DFT results

When RhCu₇ (P6̄m2, hexagonal) (at a pressure of 10 GPa) is calculated with WC, the computed electronic band gap is 0.00 eV.
We ran LDA on NpB2C (R-3m) and found that its V/N is 10.4 Å³ per atom.